compound; case; functional; remark; result
CaMgSi2O6 in the amorphous state; reaction Mg-O + H2O → Mg-OH + H-O of one molecule with one Mg-O bond, at one 1.91 Å bond picked as typical, with the attacked Mg bonded to 4 O, and the leaving O to 1 Si, 1 Mg and 1 Ca at angles of 98° and 142° to the bond, in the product; r2SCAN+rVV10; "a learned potential made the glass; other bonds change too; the attacked bond doesn't fully break"; "Bader charge of the attacked Mg 1.68 e; Bader charge of the leaving O -1.53 e; Bader charge of the molecule's O -1.43 e; Bader charge of the transferred H 0.68 e"
an isolated pair of neutral In and La atoms; lowest electronic state found, the interaction energy over the bare nuclei's repulsion; scalar-relativistic r2SCAN; not checked against measurements; "screening function (0.35 Å apart) 0.0862; screening function (0.4 Å apart) 0.0688; screening function (0.45 Å apart) 0.0554; screening function (0.5 Å apart) 0.0452; screening function (0.6 Å apart) 0.0300; screening function (0.7 Å apart) 0.0206"
oxygen vacancy (V_O) close to the interface between amorphous SiO2 and amorphous InGaZnO4 (model 2); site with 1 Ga, 1 In and 1 Zn neighbors in amorphous InGaZnO4, 3.4 Å away from interface 2; HSE06 hybrid DFT; "one site in one model; the glass itself may hold the carrier; includes a wider rearrangement of the stack; a lower structure may be missing; this method missed its lab check"; "transition level above valence band of amorphous InGaZnO4 (+2/0) 2.25 eV; transition level below conduction band of amorphous InGaZnO4 (+2/0) 0.37 eV; transition level above valence band of amorphous SiO2 (+2/0) 3.00 eV; transition level below conduction band of amorphous SiO2 (+2/0) 4.48 eV"
La-doped m-ZrO2 (P21/c, 6.25% cation substitution, 1.56% of O sites vacant for charge compensation, dopants filling successive cation planes normal to the polar-phase c axis); Zr30La2O63 supercell, cell shape and volume relaxed to zero stress; DFT (PBEsol); not checked against measurements; "shortest edge of the pseudocubic cell 5.172 Å; middle edge of the pseudocubic cell 5.239 Å; longest edge of the pseudocubic cell 5.322 Å"